crystal  space group  system  functional  remark  result
non-crystalline In–Ga–Zn oxide with [In]:[Ga]:[Zn] = 2:1:3  -  In atom (bonded to 5 O; to 6 O without the defect; 2.48 Å from the defect) at an O vacancy holding one H (charge +1; as H on metal; the missing O was bonded to 2 In, 1 Ga and 1 Zn; nearest metals Ga at 1.7 Å, In at 2.2 Å, In at 2.5 Å, Zn at 2.5 Å and Ga at 3.2 Å)  DFT-r2SCAN  not checked against measurements; a learned potential made the glass; without the cell's charged background, about 0.2 eV higher per unit of positive charge; with the core hole its sign may differ  initial-state In 1s core-level shift (CLS) from the mean In binding energy in the defect-free film 0.12 eV; initial-state In 1s core-level shift (CLS) from the same atom's binding energy in the pristine structure 0.35 eV
Cu  Fm-3m  Rh on Cu's site  DFT-r2SCAN  -  Bader charge on Rh -0.41 e; local magnetic moment on Rh 0 μB; relaxation volume ΔV_rel 3.1 Å^3; minimum Rh-Cu distance 2.56 angstrom
non-crystalline In–Ga–Zn oxide with [In]:[Ga]:[Zn] = 3:2:1  -  Ga atom (bonded to 4 O at 1.83 to 1.89 Å) (the lower in coupling of 2 such), defect-free quenched configuration #7  r2SCAN with semicore states  such values missed their lab check; a learned potential made the glass  ⁷¹Ga quadrupolar coupling constant C_Q -14.9 MHz
rhombohedral LaAlO3  R-3c  interstitial Au  DD-RSH-CAM  a lower state may be missing; the guest may have taken a host atom's site; not converged with the cell's size; spin-orbit coupling matters here, and is left out; less sure for a partly filled d or f shell; r2SCAN misplaces the host's 4f levels; the host's gap may be too wide; this method missed its lab check  E(1+/1−) - E_VBM 4.68 eV; E_CBM - E(1+/1−) 1.74 eV
saddle point for the gas-phase Ni(CH₂CHCH₂)₂ + HI → Ni(CH₂CHCH₂)I + CH₃CHCH₂ protonolysis reaction  -  on the singlet surface  ωB97X-D3(BJ)  -  bond-breaking Ni···C distance 1.98 angstrom; Ni-C Mayer bond order (breaking bond) 1.67; bond-breaking H···I distance 1.85 angstrom; H-I Mayer bond order (breaking bond) 0.49; forming Ni–I bond length 2.66 angstrom; Mayer's bond order for the nascent nickel-iodine bond 0.52
monoclinic ZrO2  P21/c  Rh on Zr's site, charge 0, spin 1/2, about C1 symmetry, nucleus: O with 1 Rh at 1.90 Å and 2 Zr at 2.10 to 2.19 Å, 1.9 Å from the atom with the most spin  r2SCAN on HSE06 geometries  in a test radical the isotropic part was over 25% off the all-electron value  isotropic ¹⁷O HFCC -18.7 MHz; ¹⁷O anisotropic HFCC A_aniso (A∥ = A_iso + 2A_aniso) -22.8 MHz
amorphous oxide of In and Zn in the atomic ratio 1:3  -  O atom (neighbours Zn at 1.95 Å (which has 4 O), In at 2.06 Å (5 O), In at 2.11 Å (6 O), Zn at 2.25 Å (4 O); 2.61 Å from the defect) at an O vacancy with one H 2.1 Å away (charge -1; as H on metal; the missing O was bonded to 2 In and 2 Zn; the metals nearest to the vacant site are Zn at 1.7 Å, In at 2.0 Å, Zn at 2.3 Å, In at 2.6 Å and Zn at 2.6 Å)  LAK ΔSCF on r2SCAN geometries  not checked against measurements; a learned potential made the glass; it may ionize in a larger cell; metals trap two of the electrons, and in HSE06 such forms are almost never as stable as charge +1; without the cell's charged background, about 0.2 eV higher per unit of positive charge  oxygen 1s core-level binding energy minus its mean value in the film without defects -0.06 eV
CH3CH2O adsorbed on Pt(111)  -  -  rev-vdW-DF2  this method missed its lab check  E_form (ref. CH₄(g), H₂O(g), H₂(g)) 1.89 eV
a vacancy of W in amorphous W64B20N16  -  mean over sites  DFT-r2SCAN  not checked against measurements; a learned potential made the glass; sites were chosen for an easy hop of the host's atom  migration barrier for a neighbouring W atom jumping into the vacancy 0.88 eV
protolytic elimination of CH₄ from Nb(CH₃)₃Cl₂ + N₂H₄ to form Nb(NH₂NH)(CH₃)₂Cl₂ in the gas phase  -  -  PW6B95-D3(BJ)//ωB97X-D3(BJ)  the same calculation in ωB97M-V missed its lab check on transition metals' reaction enthalpies  298 K reaction enthalpy -163.2 kJ/mol
hydroxylated monoclinic HfO₂(-111) surface (2.3 terminal OH/nm², 2.3 bridging OH/nm²)  -  surface Hf atom (bonded to 6 O, and to N of the adsorbate; 1.8 Å below the adsorbate-free surface's top heavy atom; one of 2 alike) beside the adsorbed product of the step O-H* + Ga(NMe2)3 → O-Ga(NMe2)2* + HNMe2, θ = 0.76 nm⁻²  PBEsol ΔSCF on r2SCAN+rVV10 geometries  its lab check passed, but had no case like this; its calibration, in a metal, may not carry over; the product may have lower forms; less sure for a transition metal in a compound  EB(Hf 4f7/2) (adsorbate-free surface E_vac = 0, calibrated to one experimental line) 21.05 eV
clean (110) facet of RuO₂  -  ordered monolayer of the carboxylic acid C7H6O2 (R-COOH → RCOO* + H*, R = phenyl, H* on a surface anion)  rev-vdW-DF2  not checked against measurements; r2SCAN+rVV10's magnetism here may be an artefact; a small difference, which magnifies errors; at one density or more, without spin, though the layer may be magnetic  reaction energy ΔEr per molecule inserted into the monolayer (from 2.55 to 3.40 molecules/nm², negative if downhill) -1.6 eV
aqueous cleavage of the Si-Si bond of SiF3-SiH2BH3⁻ (a cluster model of boron-doped silicon) by F⁻  -  3 extra explicit H2O, [etchant] = 1 M, associative pathway  r2SCAN-D4/SMD//B3LYP-D4  this method missed its lab check; no saddle was found, so a constrained structure stands in for it; in ωB97M-V/SMD it lies below a neighboring minimum, so is no barrier from that side; continuum solvation is poor at so high a charge  G(TS1) − G(separated reactants) for Si–F formation at 25 °C 35.3 kJ/mol
adsorbate-free Ru(0001)  -  C atom (in C6H18N3Ti; bonded to 3 H and N; C-N 1.44 Å) of the adsorbed product of the step Ti(NMe2)4 → Ti(NMe2)3* + NMe2*, θ = 0.99 nm⁻²  r2SCAN ΔSCF on r2SCAN+rVV10 geometries  not checked against measurements; the product may have lower forms; the hole is probably overscreened in this small cell  core-level C 1s binding-energy shift (relative to C bonded to 3 H and N in gaseous Ti(NMe2)4, a mean over 8 such atoms, after adding the adsorbate-free surface's work function) -0.22 eV; final-state (screening) part of the C 1s shift (relative to C bonded to 3 H and N in gaseous Ti(NMe2)4, a mean over 8 such atoms, after adding the adsorbate-free surface's work function) -1.77 eV
β-Ga2O3  C2/m  Al on Ga's site next to Zr on Ga's site, charge +1, on the Ga site with 6 O at 1.94 to 2.07 Å, atom: Zr with 6 O at 2.02 to 2.20 Å, part of the defect  HSE06 ΔSCF on r2SCAN geometries  such values missed their lab check, which had only other elements  Zr 3d core-level binding energy shift relative to substitutional Zr on the Ga site in charge state +1 0.02 eV
exchange reaction SiBr₄(g) + TiCl₄(g) → SiBr₃Cl(g) + TiBrCl₃(g)  -  -  ωB97M-V//ωB97X-D3(BJ)  not checked against measurements  298 K reaction enthalpy -5.2 kJ/mol; ΔGr at 1 bar and 100 °C -13.8 kJ/mol; ΔGr at 1 bar and 200 °C -16.1 kJ/mol; ΔGr at 1 bar and 300 °C -18.5 kJ/mol; ΔGr at 1 bar and 400 °C -20.8 kJ/mol